Mo2PtS6 (C2/m) (on the lattice of Sn2PtS6) was studied in OFR2, where its calculated band gap equals 0.00 eV.